First-principles data

With hybrid DFT (HSE06), we obtain for cubic Al32SbN31 (P-43m, no. 215) a calculated band gap with spin-orbit coupling of 2.09 eV.
Calculations on Na7Mg8CdOF23 (Pm) with hybrid DFT (HSE06) yield a calculated band gap with spin-orbit coupling of 4.90 eV.
With HSEsol, we obtain for Be6Ga8AlSi6B3N24 (P1) a calculated band gap with spin-orbit coupling of 5.90 eV, a density of 4.62 g/cm³ and an energy above competing phases of 80 meV/atom.
Calculations on Ca17CuMo6O35F (P1) with hybrid DFT (HSE06) yield a calculated band gap with spin-orbit coupling of 2.00 eV.
Calculations on cubic Zn15GeTe16 (I-43m, no. 217) with hybrid DFT (HSE06) yield a calculated band gap with spin-orbit coupling of 1.55 eV.
With r2SCAN+U+rVV10, we obtain for Tl16La16PdTi15O64 (P4mm) a calculated band gap with spin-orbit coupling of 1.96 eV.
With hybrid DFT (HSE06), we obtain for tetragonal Mg31Zn8RuO40 (P4/mmm, no. 123) a calculated band gap with spin-orbit coupling of 2.72 eV.
With hybrid DFT (HSE06), we obtain for Ca7HgO8 (Fm-3m) a calculated band gap with spin-orbit coupling of 3.32 eV.
Calculations on monoclinic Mg7Be8InS16 (P2, no. 3) with r2SCANh yield a calculated band gap with spin-orbit coupling of 1.35 eV, a density of 2.45 g/cm³ and an energy above competing phases of 100 meV/atom.
Calculations on orthorhombic Mg31SnTe24S8 (Cmm2, no. 35) with HSEsol yield a calculated band gap with spin-orbit coupling of 2.42 eV, a density of 3.59 g/cm³ and an energy above competing phases of 57 meV/atom.
With hybrid DFT (HSE06), we obtain for trigonal GeSi11C12 (P31m, no. 157) a calculated band gap with spin-orbit coupling of 3.15 eV.
When In2Se3 (phase not stated) is measured, the band gap is 1.3 eV (indirect, bulk). With hybrid DFT (HSE06), we obtain for tetragonal In2Se3 (I41/amd, no. 141) a calculated band gap with spin-orbit coupling of 1.02 eV.
Calculations on monoclinic CaUZr22O24N16 (Pm, no. 6) with r2SCANh yield a calculated band gap with spin-orbit coupling of 2.87 eV and an energy above competing phases of 35 meV/atom.
Calculations on triclinic K12Ti12PoS29 (P1, no. 1) with r2SCANh yield a calculated band gap with spin-orbit coupling of 1.47 eV, a density of 2.72 g/cm³ and an energy above competing phases of 53 meV/atom.
With hybrid DFT (HSE06), we obtain for rhombohedral Rb12BaY13SbS25 (R3, no. 146) a calculated band gap with spin-orbit coupling of 1.80 eV.
Calculations on monoclinic Cu6Mg4TaAsO12 (C2/m, no. 12) with hybrid DFT (HSE06) yield a calculated band gap with spin-orbit coupling of 2.72 eV.
With hybrid DFT (HSE06), we obtain for trigonal CuMg30GaV16O72 (P3, no. 143) a calculated band gap with spin-orbit coupling of 2.03 eV.
With hybrid DFT (HSE06), we obtain for Pb7SnTe8 (Fm-3m) a calculated band gap with spin-orbit coupling of 0.00 eV.
Calculations on triclinic Ba18Y11BiMo6O54 (P-1, no. 2) with hybrid DFT (HSE06) yield a calculated band gap with spin-orbit coupling of 1.16 eV.
With hybrid DFT (HSE06), we obtain for Al16Ti7OsO40 (Pmm2) a calculated band gap with spin-orbit coupling of 2.04 eV, a density of 4.08 g/cm³ and an energy above competing phases of 36 meV/atom.
With r2SCANh, we obtain for triclinic Zn8Ge6IrNbO24 (P-1, no. 2) a calculated band gap with spin-orbit coupling of 1.52 eV, a density of 7.11 g/cm³ and an energy above competing phases of 125 meV/atom.
Calculations on triclinic Mg23Sb2Se15S8 (P1, no. 1) with HSEsol yield a calculated band gap with spin-orbit coupling of 1.54 eV, a density of 3.08 g/cm³ and an energy above competing phases of 135 meV/atom.
With hybrid DFT (HSE06), we obtain for Ga24IrB7N32 (P1) a calculated band gap with spin-orbit coupling of 1.71 eV, a density of 5.92 g/cm³ and an energy above competing phases of 252 meV/atom.
Calculations on monoclinic Ga8SbAs7 (C2, no. 5) with hybrid DFT (HSE06) yield a calculated band gap with spin-orbit coupling of 1.04 eV.
Calculations on triclinic Ba7AgAl17Se32 (P1, no. 1) with hybrid DFT (HSE06) yield a calculated band gap with spin-orbit coupling of 2.65 eV.
Calculations on triclinic Hg35CdO35(O3) (P1, no. 1) with hybrid DFT (HSE06) yield a calculated band gap with spin-orbit coupling of 2.50 eV and an energy above competing phases of 34 meV/atom.
With hybrid DFT (HSE06), we obtain for triclinic CuAu7(SeO3)8 (P-1, no. 2) a calculated band gap with spin-orbit coupling of 1.81 eV.
With r2SCANh, we obtain for monoclinic Y8SnTa3O21 (C2, no. 5) a calculated band gap with spin-orbit coupling of 2.44 eV, a density of 6.48 g/cm³ and an energy above competing phases of 47 meV/atom.
Calculations on monoclinic BiMg16Zr7O32 (P2/m, no. 10) with hybrid DFT (HSE06) yield a calculated band gap with spin-orbit coupling of 1.51 eV.
With r2SCANh, we obtain for triclinic Ag12Hg6Ge5RuS24 (P1, no. 1) a calculated band gap with spin-orbit coupling of 1.27 eV, a density of 5.60 g/cm³ and an energy above competing phases of 44 meV/atom.
Calculations on tetragonal TlHo3(AsO4)4 (P-4m2, no. 115) with hybrid DFT (HSE06) (remark: 4f levels left out) yield a calculated band gap with spin-orbit coupling of 3.89 eV.
With r2SCANh, we obtain for rhombohedral In6Ga7SbP14 (R3, no. 146) a calculated band gap with spin-orbit coupling of 0.82 eV, a density of 4.45 g/cm³ and an energy above competing phases of 103 meV/atom.